LC-ωPBE-D3(BJ)/SMD//B3LYP-D4 predicts that the aqueous cleavage of the Ge-H bond of GeH(GeH3)2-H (a cluster model of germanium) by water (4 further explicit waters, in pure water, direct path with no adduct) (remark: this method missed its lab check; the change with temperature is unreliable; ωB97M-V's barriers for Ge and SiGe are far above those from measured etch rates) has a log10 of the Eyring rate per bond in s⁻¹ (80 °C, in pure water) of -16.8 and a log10 of the Eyring rate per bond in s⁻¹ (160 °C, in pure water) of -13.2. r2SCAN with spin–orbit coupling + Boltzmann transport with a constant mean free path gives CaPt2 (space group P63/mmc) (r2SCAN structure) (remark: the same calculation in r2SCAN missed its lab check) an apparent carrier density from the size of the mean Hall coefficient at 295 K of 0.893 ×10²² cm⁻³ and a Hall mobility at 295 K per nm of mean free path of 2.80 cm²/(V s). ωB97M-V//ωB97X-D3(BJ) predicts that gaseous GaMe2(SMe) (name: (methanethiolato)dimethylgallium) has a root-mean-square radius of the extra electron's orbital in the relaxed anion of 2.3 Å. HSE06 on r2SCAN geometries predicts that a Ga atom (bonded to 4 O; 3.07 Å from the defect) at interstitial H (charge -1; as a hydroxyl; nearest metals Ga at 2.5 Å, Ga at 2.6 Å, In at 2.8 Å, Ga at 3.1 Å and Ga at 3.1 Å) in amorphous In-Ga-Zn oxide (In:Ga:Zn = 2:1:1) (remark: such values missed their lab check; a learned potential made the glass; it may ionize in a larger cell; metals trap two of the electrons, and in HSE06 such forms are almost never as stable as charge +1; includes a lasting rearrangement of the glass) has a quadrupole coupling C_Q of ⁷¹Ga of 6.6 MHz. PBEsol on r2SCAN geometries gives an extra Cu atom in amorphous Si3N4 (charge +1, Fermi level at mid-gap, mean over cells' lowest sites) (remark: not checked against measurements; a learned potential made the glass; the guest binds to a flaw of the glass in some cells) a solution energy (against bulk Cu) of 0.99 eV and a solution energy (against a free Cu atom) of -3.09 eV. GGA-PBEsol gives vacancy-compensated Ga-doped Pca2₁ HfO₂, Ga on 18.8% of cation sites and vacancies on 4.69% of O sites (cell and ions relaxed to zero stress, single Hf₂₆Ga₆O₆₁ SQS cell) (remark: not checked against measurements) a lattice constant a of 5.203 Å, a lattice constant b of 4.993 Å and a lattice constant c of 5.038 Å. PBE0-D3(BJ)//ωB97X-D3(BJ) gives the gas-phase ion-pair formation e⁻ + Si(NEt2) → Si⁻ + NEt2⁺ (rearranged) + e⁻ (remark: not checked against measurements) a thermochemical threshold energy at 0 K of 7.54 eV. vdW-DF2 predicts that B2H6 adsorbed on bare Co(0001) (coverage 1.19 per nm², reacted: split into B2H5 (on Co) and H (on Co), 2 B-H bonds opened) (remark: the same calculation in r2SCAN+rVV10 missed its lab check) has a reactive adsorption energy from the gas (negative if exothermic) of -0.71 eV. RPBE//rev-vdW-DF2 gives *Rh(CH₃)(CO)₂ + *H → *Rh(CO)₂ + *CH₄ on the mixed Al/Rh-terminated RhAl(110) surface an activation barrier from the separately adsorbed reactants of 0.64 eV. HSE06-D3(BJ)//r2SCAN+rVV10 predicts that the reaction NH2* + FC6H4NH2 → C6H5FN* + NH3 on a-Si₃N₄ with an areal density of 4.3 per nm² for NH₂ and 4.3 per nm² for NH (A = 1.16 nm² per cell) (remark: not checked against measurements; its edge-sharing tetrahedra may be unusually reactive; one patch of a glass that a learned potential made; the slab has a lower form) has a reaction energy (from the separated reactants to the adsorbed products) of -0.86 eV, a reaction energy (from the separated reactants to the separated products) of -0.34 eV and a desorption energy of the gaseous product of 0.52 eV. r2SCAN on r2SCAN+rVV10 geometries gives a free-standing (111) slab of monoclinic (P21/c) Hf₀.₅Zr₀.₅O₂ with 2 cation layers (Hf/Zr alternating plane by plane, lateral cell relaxed, areas of the unrelaxed cut, unpassivated) (remark: not checked against measurements; the film left that phase as it relaxed, and what it became depends on the search) an excess energy per surface area (mean of both faces, relative to the crystal) of 0.952 J/m², an energy relative to the bulk monoclinic (P21/c) phase of 727.4 meV per cation and a magnitude of the difference between its faces' vacuum levels of 0.00 eV. LC-ωPBE-D3(BJ)/SMD//B3LYP-D4 predicts that the oxidation of the Si-Si bond in the SiGe cluster model SiH₂(OH)-Si(SiH₃)₂GeH₃ by aqueous H₂O₂ (stepwise oxidative pathway, 1 M etchant, 3 added explicit waters) (remark: this method missed its lab check) has a Gibbs energy barrier at 25 °C (largest rise from the reactants or any minimum reached first) of 107.7 kJ/mol and a log10 of the Eyring rate per bond in s⁻¹ (25 °C, 1 mol/L of etchant) of -6.1.